Formula & Case & Theory & Remark & Result \\
\hline
monolayer MoS$_2$ with 2.9 × 10¹⁴ cm⁻² of adsorbed hydrogen & reaction 1/2 H2(g) → H(surface), 1.40 nm² surface cell & HSE06//r²SCAN+rVV10 & not checked against measurements & average ΔE of reaction over the coverage range from zero to the present coverage 1.58 eV; ΔE$_r$ averaged over the coverage interval starting at 1.4 nm⁻² and ending at this coverage 1.63 eV \\
adsorbed ruthenium cluster of 4 atoms on clean monoclinic ZrO$_2$(-111) & most stable flat-lying geometry & r²SCAN+rVV10 & - & minimum Ru-Ru interatomic distance in the cluster 2.28 Å; shortest distance to a surface O atom 2.02 Å; Q$_{Bader}$ of the cluster 0.31 e; net spin magnetization of the cluster by Hirshfeld partitioning 5.8 μ_B; cluster adhesion energy referenced to the unrelaxed gas-phase cluster in its supported shape (positive means bound) 5.87 eV \\
anatase TiO2 with 1 Si for Ti in 8 formula units & (101) film at +2% biaxial strain, space group Cm, the ideal anatase cell's axes & PBEsol on r²SCAN+rVV10 geometries & not checked against measurements & average Born effective charge of Ti along the a axis 6.36 e; site-averaged b-axis Born effective charge of titanium 6.06 e; average Born effective charge of Ti along the c axis 5.54 e; average Born effective charge of Si along the a axis 4.89 e; site-averaged b-axis Born effective charge of silicon 4.86 e; average Born effective charge of Si along the c axis 4.43 e \\
rock-salt MgO supercell with 4 of its 16 Mg atoms replaced by Ba & single quasirandom supercell with P1 symmetry at zero stress, pseudocubic axes a, b, c from shortest to longest & PBEsol on r²SCAN+rVV10 geometries & not checked against measurements; the rock-salt cell is probably only metastable; the rock-salt cell is partly reconstructed & average Born effective charge of Ba along the a axis 2.56 e; site-averaged b-axis Born effective charge of barium 2.87 e; average Born effective charge of Ba along the c axis 2.50 e; average Born effective charge of Mg along the a axis 2.01 e; site-averaged b-axis Born effective charge of magnesium 1.95 e; average Born effective charge of Mg along the c axis 1.98 e \\